First-principles data

Zn4La4Si3Ge (Imm2, no. 44); DFT-PBEsol; formation energy -0.7 eV per atom
Cs4Ac3YTe8 (cesium actinium yttrium telluride) (C2/m, no. 12); DFT-PBEsol; formation energy -1.4 eV per atom
Y8ON3 (C222); optPBE-vdW (remark: doubtful: it includes the strain energy of another functional's geometry); formation energy -1.4 eV per atom
V8MoW3Ni4 (I4/mmm); DFT-HSE06; formation energy 0.0 eV per atom
Sb2GeO5 (Cmc2_1, no. 36); MACE-MPA-0+D3(BJ) (machine-learned potential); formation energy -1.6 eV per atom
ZnHg2S3 (zinc mercury sulfide) (P1, no. 1); DFT (LDA); formation energy -0.5 eV per atom
Sn2Pb3SSe4 (I4/mmm, no. 139); DFT (LDA) (remark: doubtful: it includes the strain energy of another functional's geometry); formation energy -0.5 eV per atom
ZrS2 (R-3m); vdW-DF3-opt1; formation energy -1.7 eV per atom [lab value: ZrS2 (P-3m1): formation enthalpy -135.3 kcal/mol (298 K)]
Bi2Te3 (bismuth telluride) (Pnma, no. 62), 2D slab, 1 ML; r²SCAN+D3(BJ); formation energy -0.1 eV per atom
alpha-Ga2O3 (R-3c); DFT-r2SCAN; formation energy -2.1 eV per atom [lab value: Ga2O3 (β, C2/m): formation enthalpy -260.3 kcal/mol (298 K)]
MgSb2F8 (C2/m), sheet, 1 layer; SCAN+rVV10 (remark: doubtful: it includes the strain energy of another functional's geometry); formation energy -2.8 eV per atom
Sn3PtIr2Ru3Ti3 (Imm2, no. 44); SG4; formation energy -0.6 eV per atom
Y6MoSb2 (P-62m); DFT-PBEsol; formation energy -0.6 eV per atom
12H-CdI2 (P-3m1), sheet, 1 layer; r²SCAN+D3(BJ); formation energy -0.9 eV per atom
Li2SOH2 (Pmn2_1, no. 31); DFT-PBEsol; formation energy -1.2 eV per atom
ZrSrSbAsO8 (Cm, no. 8); DFT-r2SCAN; formation energy -2.3 eV per atom